{"compound": "InAlS2", "space_group": "R-3m, #166", "method": "MACE-MPA-0 (machine-learned potential)", "K0 [GPa]": 52}
{"compound": "BiSbSiO5", "space_group": "Cm", "method": "MACE-MPA-0+D3(BJ) (machine-learned potential)", "K0 [GPa]": 61}
{"compound": "SrBa2O3", "space_group": "Cmcm, #63", "method": "MACE-MPA-0 (machine-learned potential)", "K0 [GPa]": 67}
{"compound": "Ga6NiCa", "space_group": "P4/mmm, #123", "method": "MACE-MPA-0 (machine-learned potential)", "K0 [GPa]": 59}
{"compound": "Al3Cu2PtRh2", "space_group": "Cmm2, #35", "method": "DFT (PBEsol)", "K0 [GPa]": 186}
{"compound": "Ta2Nb2VN5", "space_group": "P-6m2", "method": "PET-OMat-S (machine-learned potential)", "K0 [GPa]": 324}
{"compound": "rock-salt NaF", "space_group": "Fm-3m, #225", "method": "DFT (LDA)", "K0 [GPa]": 63, "observed": "bulk modulus = 49 GPa (polycrystal, 298 K)"}
{"compound": "In4SeS3", "space_group": "Pm, #6", "method": "rVV10", "K0 [GPa]": 30}
{"compound": "AuCu3Sb8", "space_group": "C2/m, #12", "method": "SevenNet-0 (machine-learned potential)", "remark": "doubtful: it relaxed to a cell whose proportions differ from the given one's by over 8%", "K0 [GPa]": 63}
{"compound": "CuPdLa2", "space_group": "Amm2, #38", "method": "hybrid DFT (HSE06)", "K0 [GPa]": 54}
{"compound": "Ir2HfTi", "space_group": "P4/mmm, #123", "method": "DFT (PBEsol)", "K0 [GPa]": 237}
{"compound": "Li2CsAs", "space_group": "R-3m, #166", "method": "DFT (PBEsol)", "K0 [GPa]": 20}
{"compound": "RhLaAsO", "space_group": "P4/nmm, #129", "method": "MACE-MPA-0 (machine-learned potential)", "K0 [GPa]": 97}
{"compound": "Zn2N", "space_group": "Pnnm, #58", "method": "PET-OMat-S (machine-learned potential)", "K0 [GPa]": 106}
{"compound": "RhFeZr2", "space_group": "P4/mmm, #123", "method": "DFT (PBEsol)", "K0 [GPa]": 170}
{"compound": "Ga2AlInPSb3", "space_group": "Cm, #8", "method": "PET-OMat-S (machine-learned potential)", "K0 [GPa]": 48}
{"compound": "ZrTiY", "space_group": "P3m1, #156", "method": "DFT (PBEsol)", "K0 [GPa]": 71}
{"compound": "LiAg4Br5", "space_group": "I4/m", "method": "DFT (PBEsol)", "K0 [GPa]": 46}
{"compound": "Ga2CaSe2Te2", "space_group": "Cccm, #66", "method": "DFT (PBEsol)", "K0 [GPa]": 34}
{"compound": "Ca2AuIn", "space_group": "P4/mmm", "method": "PET-MAD-S 1.6 (machine-learned potential)", "K0 [GPa]": 44}
{"compound": "Ni2RuV", "space_group": "P4/mmm, #123", "method": "hybrid DFT (HSE06)", "K0 [GPa]": 264}
{"compound": "Mo4TeSSe6", "space_group": "Cm", "method": "MACE-MPA-0+D3(BJ) (machine-learned potential)", "K0 [GPa]": 53}
{"compound": "AgCuGeSeTe2", "space_group": "P2_1, #4", "method": "DFT (PBEsol)", "K0 [GPa]": 55}
{"compound": "Nb2SiSb3", "space_group": "P-4m2, #115", "method": "SevenNet-l3i5 (machine-learned potential)", "K0 [GPa]": 146}
{"compound": "Mg2SiGeN4", "space_group": "Pc", "method": "PET-MAD-S 1.6 (machine-learned potential)", "K0 [GPa]": 167}
{"compound": "TlAuMg4", "space_group": "I422, #97", "method": "hybrid DFT (HSE06)", "K0 [GPa]": 47}
{"compound": "Al5Ru", "space_group": "P4/mmm, #123", "method": "MACE-MPA-0 (machine-learned potential)", "K0 [GPa]": 100}
{"compound": "LiAu4", "space_group": "I4/mmm, #139", "method": "DFT (PBEsol)", "K0 [GPa]": 114}
{"compound": "Rh3Cu", "space_group": "I4/mmm, #139", "method": "PET-OMAD-S (machine-learned potential)", "K0 [GPa]": 255}
{"compound": "SnCsH", "space_group": "P2_1/m, #11", "method": "PBEsol+SOC", "K0 [GPa]": 12}
{"compound": "ZrHf2S3Te3", "space_group": "P3m1, #156", "method": "r²SCAN+rVV10", "K0 [GPa]": 31}
{"compound": "Al6Ag", "space_group": "C2/m, #12", "method": "hybrid DFT (HSE06)", "K0 [GPa]": 85}